First-principles data

* YFeSi (P4/nmm, tetragonal): r2SCAN+rVV10 surface energy of the lowest termination of the easiest face 0.99 J/m², work function of the lowest termination of the easiest face 2.95 eV
* SrCa$_3$O$_4$ (110) surface (Pm-3m, cubic): the study of adsorption in HSE06+D4 (starting from r2SCAN's structures) adsorption energy of F by HSE06+D4 0.202 eV
* LiCo$_2$P$_5$O$_{15}$ (Pc, monoclinic): r2SCAN+U formation energy -2.3 eV per atom
* BaPt$_2$ (Fd-3m, cubic), neutral platinum vacancy, Pt-rich: r²SCAN formation energy 1.6 eV
* BiScSe (Pnma, orthorhombic), neutral selenium vacancy: r²SCAN change of the net moment by a vacancy 0.00 μB
* RbPt$_4$Ga$_4$ (310) surface (I4/m, tetragonal): r²SCAN surface energy 0.6 J/m²
* Ag7Ga5 (C2/m): PBEsol volume 16 Å³ per atom
* FeNi$_7$ (Fm-3m, cubic), oxygen interstitial: r²SCAN binding energy of one added O atom -0.18 eV, volume that one added O atom takes up 10.6 Å³, change of the cell's net moment with one O atom added 0.97 μB